First-principles data

At the r2SCAN+rVV10 level, MgCO3·3H2O nesquehonite shows an elastic constant (C11) of 47.9 GPa, an elastic constant (C12) of 18.5 GPa, an elastic constant (C13) of 36.9 GPa, an elastic constant (C22) of 92.3 GPa, an elastic constant (C23) of 34.2 GPa and an elastic constant (C33) of 82.2 GPa.

At the r²SCAN level, tetragonal LaPd9Sn2 [P4/mmm] shows an electrons per atom (filled shells, La 5d) of 2.2, a band centre from the Fermi level (filled shells, La 5d) of -3.00 eV, an electrons per atom (filled shells, La 4f) of 0.3, a band centre from the Fermi level (filled shells, La 4f) of -2.56 eV, an electrons per atom (filled shells, Pd 4d) of 9.3 and a band centre from the Fermi level (filled shells, Pd 4d) of -2.85 eV.

At the r²SCAN level, monoclinic NiCuSb4 [P21/c] shows a reflectance (450 nm) of 68 %, a reflectance (550 nm) of 68 %, a reflectance (633 nm) of 68 % and a reflectance (650 nm) of 68 %.

At the r²SCAN level, orthorhombic CaRu2O6 [Pnma] shows an elastic constant (C11) of 274 GPa, an elastic constant (C12) of 47.8 GPa, an elastic constant (C13) of 127 GPa, an elastic constant (C22) of 372 GPa, an elastic constant (C23) of 68.7 GPa and an elastic constant (C33) of 231 GPa.

At the r2SCAN+rVV10 level, triclinic Cs2ZnP2Se6 [P-1] shows a field gradient Vzz (Zn) of 2.37 ×10²¹ V/m², a field gradient's asymmetry (Zn) of 0.27, a quadrupole coupling size (Zn) of 7.00 MHz and a highest NQR line (Zn) of 2.07 MHz.

According to r2SCAN+U, trigonal CrWMoO6 [P-31c] has a formation energy of -2.19 eV/atom.

At the r²SCAN level, tetragonal RaSrF4 [I41/amd] shows a hole mass (in the ab plane) of 2.9 m_e.

According to r2SCAN+rVV10, orthorhombic GdSb2 [Cmce] has a magnetic moment of 0.00 μB/atom.

At the r2SCAN+rVV10 level, monoclinic CmI2Br [C2/m] shows a calculated least direct gap of 2.75 eV.

According to r²SCAN, TmNi4In [F-43m] has an interband ε2 (3 eV) of 9.8 and an interband ε2 (5 eV) of 8.0.

According to r²SCAN, monoclinic CeY2PuSe4 [P2/m] has a magnetisation of 0.41 T and a spin polarisation at Fermi level of 36 %.

At the r2SCAN+U shifted to the HSE06 gap level, Cu3FeCmTi3O12 [R-3] shows an onset of direct absorption at 1 per μm of 2.97 eV, a calculated onset above band gap of 0.16 eV, an onset of direct absorption at 10 per μm of 3.30 eV, a direct absorption at 589 nm of 0.00 per μm and an efficiency of an ideal solar cell 0.5 μm thick by direct absorption of 4.9 %.

According to r²SCAN, tetragonal BaAu2ZnIn [I-4m2] has a plasma frequency of 5.09 eV, a rms Fermi velocity of 7.01 ×10⁵ m/s, a resistivity times mean free path of 14.6 ×10⁻¹⁶ Ω m², a lowest plasma frequency of 3.91 eV, a highest plasma frequency of 5.59 eV and a resistivity times mean free path along best axis of 12.1 ×10⁻¹⁶ Ω m².

At the r2SCAN+U level, ZnFeP2O7 [P-1] shows an elastic constant (C45) of -8.2 GPa, an elastic constant (C46) of -1.0 GPa and an elastic constant (C56) of -1.7 GPa.

According to r²SCAN, chalcopyrite NaPN2 has an elastic constant (C11) of 311 GPa, an elastic constant (C12) of 42.2 GPa, an elastic constant (C13) of 105 GPa, an elastic constant (C33) of 175 GPa, an elastic constant (C44) of 125 GPa and an elastic constant (C66) of 71.7 GPa.

According to r²SCAN, hexagonal La2O3 [P-3m1] has a shear modulus of 42.9 GPa, a Young's modulus of 115 GPa, a Poisson ratio of 0.34, a density of 6.58 g/cm³, a hydrostatic bulk modulus of 116 GPa and a universal anisotropy index of 2.6. When it is measured, the density is 6500 kg/m³ and the bulk modulus is 113 GPa (A-type hexagonal).

According to r²SCAN, rhombohedral RbClO3 [R3m] has an electrons per atom (filled shells, Rb 4p) of 6.0, a band centre from the valence band top (filled shells, Rb 4p) of -8.55 eV, an electrons per atom (filled shells, Cl 3p) of 2.4, a band centre from the valence band top (filled shells, Cl 3p) of -6.66 eV, an electrons per atom (filled shells, O 2p) of 4.8 and a band centre from the valence band top (filled shells, O 2p) of -2.65 eV.

According to r²SCAN, tetragonal Rb2PbCuF6 [I4/m] has an electron density of states mass of 13 m_e, an effective density of conduction states at 300 K of 1.2e+21 per cm³, a distance to the next conduction band of its spin of 2.98 eV, a hole mass of 1.8 m_e, a hole density of states mass of 2.2 m_e and an effective density of valence states at 300 K of 8.2e+19 per cm³.

According to r2SCAN+U, monoclinic NiSn3F9 [Cc] has an electron effective mass of 1.60 m_e.

According to r2SCAN shifted to the HSE06 gap, monoclinic Na2Ga2SeS2 [C2/m] has a refractive index at 589 nm (at 36° from c) of 2.40, a refractive index at 589 nm (at 51° from a) of 2.47 and a refractive index at 589 nm (along b) of 2.47.

According to r2SCAN+rVV10, RbMgInBi2 [I-4m2] has a volume of 34.2 Å³/atom.

At the r²SCAN level, orthorhombic Zr2TiRh3 [Immm] shows a volume of 17.0 Å³/atom.

At the r2SCAN+rVV10 level, orthorhombic CeTeCl [Pnma] shows a mean Bader charge (Ce) of 1.84 e, a mean Bader charge (Te) of -1.06 e and a mean Bader charge (Cl) of -0.78 e.

According to r²SCAN, monoclinic Ba5La [Cm] has an electrons per atom (filled shells, Ba 5p) of 6.0, a band centre from the Fermi level (filled shells, Ba 5p) of -14.58 eV, an electrons per atom (filled shells, La 5d) of 2.6, a band centre from the Fermi level (filled shells, La 5d) of -0.68 eV, an electrons per atom (filled shells, La 4f) of 0.1 and a band centre from the Fermi level (filled shells, La 4f) of -0.60 eV.

According to r²SCAN, tetragonal AgGa2Al9 [P4/mmm] has a states at the Fermi level per eV per atom of its element (Ag 4d) of 0.082, a states at the Fermi level per eV per atom of its element (Ga 4s) of 0.083, a states at the Fermi level per eV per atom of its element (Ga 4p) of 0.35 and a states at the Fermi level per eV per atom of its element (Al 3p) of 0.29.

At the r²SCAN level, orthorhombic CuSbOSe [Pmc21] shows a calculated band gap of 0.68 eV.

At the r²SCAN level, orthorhombic Na3PuO4 [Cmmm] shows a hole mass (along c) of 3.1 m_e.

According to r²SCAN, MnNiPdAl [F-43m] has a reflectance (450 nm) of 45 %, a reflectance (550 nm) of 45 %, a reflectance (633 nm) of 47 % and a reflectance (650 nm) of 47 %.

According to r²SCAN, trigonal Zr2Pd3In [P-3m1] has a mean interband ε2 from 800 to 2500 nm of 40.

At the r²SCAN level, cubic Mg6SiO8 [Fm-3m] shows a mean Bader basin volume (Mg) of 4.5 Å³, a mean Bader basin volume (Si) of 2.6 Å³ and a mean Bader basin volume (O) of 14.2 Å³.

At the r2SCAN+rVV10 level, triclinic C18H6Br2Cl6N [P-1] shows a magnetic moment of 0.00 μB/atom.

According to r2SCAN+rVV10, hexagonal P4O10 has an electron density of states mass of 0.67 m_e, an effective density of conduction states at 300 K of 1.4e+19 per cm³, a distance to the next conduction band of 1.34 eV, a hole mass of 39 m_e, a hole density of states mass of 36 m_e and an effective density of valence states at 300 K of 5.4e+21 per cm³.